{"formula": "amorphous oxide with a metal composition of In:Ga:Zn = 1:3:6", "case": "O atom (neighbours Ga at 1.85 Å (which has 4 O), Zn at 1.93 Å (4 O), Zn at 2.03 Å (4 O)), quenched, defect-free, sample ID 8", "xc": "LAK ΔSCF on r²SCAN geometries", "remark": "not checked against measurements; a learned potential made the glass", "oxygen 1s core-level binding energy minus its mean value in the film without defects [eV]": -0.15}